Crystal; Symmetry; Case; Functional; Remark; Result
Si-O bond cleavage of the Si(C2H5)(CH3)2-OSiH3 cluster for a silylated oxide or low-k film, via acid hydrolysis by H3O⁺ in water; -; 3 additional explicit H₂O, etchant at 1 mol L⁻¹, alternative pathway (associative) rather than the lowest found; r2SCAN-D4/SMD//B3LYP-D4; "this method missed its lab check; probably too high, as the hydronium must stay beside the bond"; Gibbs energy barrier at 25 °C (largest rise from the reactants or any minimum reached first) 105.4 kJ/mol
gaseous ZrCl; -; name: zirconium monochloride; binary-encounter-Bethe (BEB) theory on G0W0 levels//ωB97X-D3(BJ); "not checked against measurements; a ground state's spin is unsure"; "electron-impact ionization rate coefficient (Maxwellian electrons, kT = 2 eV) 1.8e-15 m³/s; electron-impact ionization rate coefficient (Maxwellian electrons, kT = 3 eV) 8.2e-15 m³/s; electron-impact ionization rate coefficient (Maxwellian electrons, kT = 5 eV) 3.3e-14 m³/s; electron-impact ionization rate coefficient (Maxwellian electrons, kT = 10 eV) 1.1e-13 m³/s"
polar orthorhombic (Pca21) Hf0.5Zr0.5O2 with Se on 6.25% of the anion sites; -; stress-free, single Hf16Zr16O60Se4 special quasirandom structure, collective polarization reversal through the Pbcm intermediate with oxygen crossing the cation planes; LDA; not checked against measurements; "switching barrier 56.4 meV per formula unit; energy of the reversed state relative to the start, with the dopants left in place 10.1 meV per formula unit; spontaneous polarization (half the charge switched along c) 52.3 μC/cm²"
polar o-ZrO2 with 6.25% of the cations replaced by Nd and 1.56% of the O sites left vacant as compensation; -; (111) film, equibiaxial strain 0%, one SQS realization (Zr30Nd2O63), lowest unconstrained path found for polarization switching in 32 f.u.; r²SCAN; not checked against measurements; switching barrier 26.4 meV per formula unit
CH3OH* → CH3* + OH* on Mo(110) precovered with 8.0 O atoms/nm²; -; slab area 1.12 × 10⁻¹⁴ cm² per cell; r2SCAN+rVV10//rev-vdW-DF2; not checked against measurements; reaction energy (each species adsorbed separately) -1.47 eV
6-atom Au cluster on β-Si3N4(10-10) with 4.5 NH2 and 4.5 NH per nm²; -; unreacted on the surface; r2SCAN+rVV10; this method missed its lab check; energy of the heaped or upright form less the flat-lying form 0.18 eV
amorphous InGaZnO_x (In/Ga/Zn molar ratio 2/1/2); -; "O atom (bonded to 2 In, 1 Ga and 1 Zn; 3.51 Å from the defect) at interstitial H (charge +1; as a hydroxyl; nearest metals Zn at 2.5 Å, In at 2.7 Å, Zn at 2.7 Å, In at 2.8 Å and In at 3.5 Å)"; LAK on r2SCAN geometries; "such values missed their lab check; a learned potential made the glass; includes a lasting rearrangement of the glass"; quadrupole coupling C_Q of ¹⁷O -2.85 MHz
clean AlN(0001)-2×2 with Al adatoms; -; "reaction NH2N(CH3)2(g) → NH2* + N(CH3)2* (dissociative adsorption; NH2 goes to the Al rest atom and N(CH3)2 to the Al adatom) at an adatom and the nearest rest atom (bare Al and bare Al), 1.00 nm² cell"; RPBE//r2SCAN+rVV10; not checked against measurements; "adsorption energy before reaction (negative if bound) -0.71 eV; reaction energy (from the separated reactants to the product) -3.81 eV"
hydroxylated α-cristobalite SiO2(101) with 4.9 single silanols per nm²; -; "reaction O-GeH3* + O3 → O-GeH2(OOOH)* (oxidant's insertion; following O-H* + Ge2H6 → O-GeH3* + GeH4; the grafted Ge is bonded to one O of the surface; GeH3 = germyl), slab model with a 1.63 nm² lateral cell"; transition-state theory on rev-vdW-DF2//r2SCAN+rVV10; "not checked against measurements; one determinant describes ozone poorly"; "log10 of the rate constant of crossing the barrier in s⁻¹ (from the adsorbed state, 300 °C) 10.7; log10 of the rate constant of crossing the barrier in s⁻¹ (from the adsorbed state, 400 °C) 10.8"
bare Ir(111); -; "surface Ir atom (bonded to 9 Ir, and to Sn of the adsorbate; level with the adsorbate-free surface's top heavy atom) beside intact adsorbed SnCl4, coverage 0.98 per nm²"; r2SCAN ΔSCF on r2SCAN+rVV10 geometries; "its lab check passed, but had no case like this; partly dissociated, with a bond stretched by over 18%; at best metastable, as a reacted form is lower"; "core-level Ir 4f7/2 binding energy (from the Fermi level, calibrated to one measured line) 60.24 eV; core-level Ir 4f7/2 binding-energy shift (relative to the substrate's own line) -0.57 eV; initial-state part of the Ir 4f7/2 shift (relative to the substrate's own line) -0.69 eV; final-state (screening) part of the Ir 4f7/2 shift (relative to the substrate's own line) 0.12 eV"
hydroxylated bixbyite Y2O3(111), with 3.1 bridging OH per nm²; -; "C atom (in C6H18N3Ti; bonded to 3 H and N; one of 6 alike) of the adsorbed product of the step O-H* + Ti(NMe2)4 → O-Ti(NMe2)3* + HNMe2, coverage 0.52 per nm²"; r2SCAN ΔSCF on r2SCAN+rVV10 geometries; "not checked against measurements; the product may have lower forms"; "core-level C 1s binding-energy shift (relative to C bonded to 3 H and N in gaseous Ti(NMe2)4, a mean over 8 such atoms) -1.01 eV; initial-state part of the C 1s shift (relative to C bonded to 3 H and N in gaseous Ti(NMe2)4, a mean over 8 such atoms) 0.00 eV; final-state (screening) part of the C 1s shift (relative to C bonded to 3 H and N in gaseous Ti(NMe2)4, a mean over 8 such atoms) -1.01 eV"
orthorhombic (Pca2_1) ZrO2(111) ferroelectric capacitor with Ru(0001) electrodes at zero bias; -; 6 cation planes thick, hcp Ru strained to fit the film, abrupt single-domain model, polarization counted from cubic fluorite, polarized from bottom to top, with one O vacancy just above cation plane 1 from the bottom (by its place in the cubic fluorite), on a site that is threefold in the bulk, one per 46 Å², neutral cell; r2SCAN+rVV10; "not checked against measurements; the vacancy moved to another sort of site, and these values are for that one"; "distance from the emptied site to the nearest Zr (after relaxation) 2.04 Å; distance from the emptied site to the nearest Ru (after relaxation) 1.80 Å; distance from the emptied site to the nearest O (after relaxation) 2.20 Å"
monoclinic HfO2; P2_1/c; barium replacing hafnium complexed with sulfur replacing oxygen, charge state +4, 3-fold coordinated O site, C1 symmetry; PBEsol at r2SCAN's lattice; -; mean distance from S to 3 O neighbours (for the defect's S) 1.566 Å
gaseous HOBr; -; name: hypobromous acid; binary-encounter-Bethe (BEB) theory on G0W0 levels//ωB97X-D3(BJ); not checked against measurements; electron energy at the peak of the ionization cross section 75 eV
the reaction Ti(cyclo[CCHCHCHCHCH])(C6H6)* → Ti(C6H6)* + cyclo[CCHCHCHCHCH]* on Si-terminated TiSi(210) (axes b < c < a); -; -; optB88-vdW//rev-vdW-DF2; "the same calculation in rev-vdW-DF2 missed its lab check; an adsorbate's ring lies on the surface, and has nearly left its metal; the saddle has no imaginary mode on a rigid slab"; activation barrier from the adsorbed reactant 0.32 eV
CdTe (F-43m) with Li replacing 6.25% of the Cd atoms (9.0×10²⁰ cm⁻³); -; non-SOC calculation, ordered array of charge-neutral dopants, undoped r2SCAN+rVV10 cell parameters; HSE06 on r2SCAN geometries; this method missed its lab check; "computed change in the band gap (undoped host with as many holes in jellium) 0.003 eV; rise of the absorption edge (undoped host with as many holes in jellium) 0.398 eV; optical effective mass (undoped host with as many holes in jellium) 0.616 m_e; unscreened plasma energy (undoped host with as many holes in jellium) 1.42 eV"
GaN; -; manganese replacing gallium complexed with a nitrogen vacancy, charge -1, spin 2, about C1 symmetry, nucleus: Ga with 4 N at 1.92 to 1.96 Å, 5.36 Å from the atom with the most spin; HSE06; "may be spin-contaminated; the isotropic part lacks core polarization"; "isotropic ⁶⁹Ga hyperfine coupling a -15.3 MHz; axial ⁶⁹Ga hyperfine coupling b (A∥ = a + 2b) -0.48 MHz"
fifth transition state in the aqueous cleavage of the Si-N bond of Si(NH2)F2-NHSiH3 (a cluster model of silicon nitride) by H3PO4 with H3O⁺; -; "3 further explicit waters, etchant at 1 mol/L, its parts already together, associative path; at this point: Si-N breaks"; ωB97M-V/SMD//B3LYP-D4; -; "Si-N Wiberg bond order (bond to the leaving group) 0.04; intrinsic atomic orbital charge on the central Si 1.97 e; intrinsic atomic orbital charge on the leaving N -1.03 e"
α-phase Al2O3(0001), bare; -; one impact of a neutral 25 eV Ar atom, incident along the normal, aimed at a point 0.1 Å from the highest Al atom, on a line that passes 0.10 Å from Al at the top and 1.61 Å from O 0.1 Å below the top, slab at 0 K, at the moment of the greatest force on the projectile; RPBE on r2SCAN geometries; "not checked against measurements; one trajectory, not a mean"; potential energy (relative to the slab at rest and the projectile far away) 13.27 eV
a-InGaO (In:Ga = 2:1); -; Ga atom (bonded to 4 O at 1.83 to 1.95 Å), non-defective cell, melt-quench realization 7; HSE06 on r2SCAN geometries; "such values missed their lab check; a learned potential made the glass"; quadrupole coupling C_Q of ⁷¹Ga 28.0 MHz
a-GaZnO (Ga:Zn = 1:2); -; O atom (bonded to 3 Zn at 1.87 to 1.91 Å), non-defective cell, melt-quench realization 7; HSE06 on r2SCAN geometries; "such values missed their lab check; a learned potential made the glass"; quadrupole coupling C_Q of ¹⁷O 3.90 MHz
SiO2 on Si0.75Ge0.25(001) coherently strained to Si; -; Si dangling bond (backed by two Si and one Ge, a centre of the Pb family) with added CH3 near the interface, z = 0.9 Å into Si0.75Ge0.25, with z = 0 at interface 1; HSE06; "one site in one model; the site was built around H, so may be tight; a lower structure may be missing; its depth differs with its charge; not checked against measurements"; "binding energy (positive if bound) relative to a free CH3 radical (charge 0 before and after) 2.93 eV; binding energy (positive if bound) relative to a free CH3 radical (Fermi level at the VBM of Si0.75Ge0.25) 2.93 eV; binding energy (positive if bound) relative to a free CH3 radical (Fermi level at mid-gap of Si0.75Ge0.25) 2.93 eV; binding energy (positive if bound) relative to a free CH3 radical (Fermi level at the CBM of Si0.75Ge0.25) 2.58 eV"
monocation [Cr(C2H3O2)(OH)(H2O)4]⁺ in water solution; -; "octahedral, quartet, ligand bound by 1 carboxyl O; ligand, in any protonation state: acetate"; B3LYP-D4/C-PCM with no outer waters; -; highest harmonic wavenumber 3810 cm-1
V_O–2H complex near the a-Al2O3/β-Ga2O3(-201) interface; -; in the amorphous Al2O3, 3.1 Å away from interface 1; HSE06; "one site in one model; the passivant doesn't stay bonded at the defect; its depth differs with its charge; this method missed its lab check"; transition level above valence band of β-Ga2O3 (+4/+2) 3.03 eV
TaAl3; I4/mmm; D022 structure, in uniaxial strain normal to (100), lateral lattice held; r²SCAN; past the first instability in r2SCAN; "volume change (at 18% tensile strain) 18.0 %; volume change (at 21% tensile strain) 21.0 %; volume change (at 24% tensile strain) 24.0 %; volume change (at 27% tensile strain) 27.0 %; volume change (at 30% tensile strain) 30.0 %"
the reactant complex of the gas-phase protolysis MoOCl4 + CH3C(O)OH → MoO(CH3C(O)O)Cl3 + HCl; -; singlet; ωB97X-D3(BJ); -; "H-Cl distance (bond that the reaction forms) 2.14 Å; H-Cl Mayer bond order (bond that the reaction forms) 0.12"
Ru; Fm-3m; [111] tensile test at a constant confining pressure of 4 GPa, other stresses relaxed, stress and strain measured from the hydrostatically compressed state; r²SCAN; past the first instability in r2SCAN; "transverse strain (perpendicular to the load and to [1-10], at 20% tensile strain) -2.7 %; transverse strain (perpendicular to the load and to [1-10], at 22.5% tensile strain) -3.0 %; transverse strain (perpendicular to the load and to [1-10], at 25% tensile strain) -3.4 %"
ZnSnO3 glass; -; reaction Sn-O + HF → Sn-F + H-O of one molecule with one Sn-O bond, breaking one 2.05 Å bond, chosen for its low saddle-point energy, between an attacked Sn with 6 O ligands and a leaving O linking 3 Sn at 109° and 144° to the bond; r2SCAN+rVV10; "a learned potential made the glass; other bonds change too; the attacked bond doesn't fully break; the energy may include a settling of the glass"; zero-point correction to the reaction energy (from the free gas and the empty glass) 0.10 eV
single Zr adatom at a close-packed step of fcc Co(100); -; -; transition-state theory on r2SCAN+rVV10 with RPBE's prefactor; this method missed its lab check on barriers; rate per path of hopping along the step's foot (25 °C) 3.7e+10 s⁻¹
one Ti atom on a suspended 1H-MoS2 monolayer having a single upper-face S vacancy, with 4% biaxial tensile strain; -; -; RPBE on r2SCAN+rVV10 geometries; not checked against measurements; "barrier to pass through the sheet from where it lands (from above) 2.94 eV; barrier to pass through the sheet from where it lands (from below) 1.22 eV"
antipolar Pbca-Hf0.5Zr0.5O2 with 6.25% of the host cations replaced by lanthanum and 6.25% by tantalum; -; lattice-matched to the polar phase's (001) plane under -2% biaxial strain, own minimum-energy orientation, cation disorder from a single Hf14Zr14La2Ta2O64 SQS; r²SCAN; not checked against measurements; energy relative to the polar Pca21 film -38.7 meV per formula unit
heavily Cd-doped 4H-SiC (P6_3mc) with 6.25% substitution on the C sublattice (3.0×10²¹ cm⁻³); -; neutral impurity under periodic boundary conditions, hexagonal-layer site surrounded by 4 Si, site-symmetry group 3m, cell held at the undoped r2SCAN lattice, without spin-orbit coupling; LAK on r2SCAN geometries; "not checked against measurements; the structure may be peculiar to so small a cell; another form is close in energy, and other methods may prefer it; the conduction band edge is ill-defined"; "shift on doping of the lowest level into which the conduction band edge splits -2.669 eV; spectral weight of the lowest level into which the conduction band edge splits 13 %; shift on doping of the second-lowest level into which the conduction band edge splits 0.198 eV; spectral weight of the second-lowest level into which the conduction band edge splits 10 %; shift on doping of the third-lowest level into which the conduction band edge splits 0.314 eV; spectral weight of the third-lowest level into which the conduction band edge splits 41 %"